hybrid DFT (HSE06) run on monoclinic zirconium dioxide (space group P2_1/c, monoclinic), Al-vacancy pair (AlZr–VO), charge +2, spin 1/2, on the O site with 3 Zr at a mean 2.09 Å, about C1 symmetry, nucleus: O with 3 Zr at 2.07 to 2.16 Å, 2.76 Å from the atom with the most spin finished: isotropic ¹⁷O hyperfine coupling a = -6.07 MHz, axial ¹⁷O hyperfine coupling b (A∥ = a + 2b) = -3.54 MHz, quadrupole coupling eQVzz/h of ¹⁷O = -0.83 MHz, field-gradient asymmetry η = 0.35, net spin on the atom (in its Voronoi cell) = 0.018 electrons, net s spin on the atom (in its PAW sphere) = 0.001 electrons